Calculations on the gas-phase reaction Ti(SiH3)(NMe2)3 → Ti(SiH3)(NMe2)2 + NMe2 with PBE0-D3(BJ) yield a Ti-N distance to the leaving ligand in the reactant of 1.878 Å, a total Wiberg-Mayer bond order to the leaving ligand of 1.04, a relaxed force constant of the bond that breaks of 326 N/m, a Bader charge on the leaving ligand in the reactant of -0.48 e and an electronic dissociation energy to unrelaxed fragments of 370 kJ/mol. With PBE0-D3(BJ), we obtain for the gas-phase reaction TiCp(NH2)3 → TiCp(NH2)2 + NH2 a Ti-N distance to the leaving ligand in the reactant of 1.907 Å, a total Wiberg-Mayer bond order to the leaving ligand of 1.04, a relaxed force constant of the bond that breaks of 302 N/m, a Bader charge on the leaving ligand in the reactant of -0.54 e and an electronic dissociation energy to unrelaxed fragments of 370 kJ/mol. With PBE0-D3(BJ), we obtain for the gas-phase reaction Ti(NCO)(NMe2)3 → Ti(NMe2)3 + NCO a Ti-N distance to the leaving ligand in the reactant of 1.958 Å, a total Wiberg-Mayer bond order to the leaving ligand of 0.65, a relaxed force constant of the bond that breaks of 250 N/m, a Bader charge on the leaving ligand in the reactant of -0.73 e and an electronic dissociation energy to unrelaxed fragments of 520 kJ/mol. With PBE0-D3(BJ), we obtain for the gas-phase reaction Ti(MeCp)(NMe2)3 → Ti(MeCp)(NMe2)2 + NMe2 a Ti-N distance to the leaving ligand in the reactant of 1.922 Å, a total Wiberg-Mayer bond order to the leaving ligand of 0.95, a relaxed force constant of the bond that breaks of 268 N/m, a Bader charge on the leaving ligand in the reactant of -0.52 e and an electronic dissociation energy to unrelaxed fragments of 320 kJ/mol.